DFT results

LDA gives Sc4CuAu3Ga4 in Pm (remark: doubtful: it includes the strain energy of another functional's geometry) a mixing enthalpy with respect to Pnma ScCuGa and Pnma ScAuGa of 5.548 meV/atom.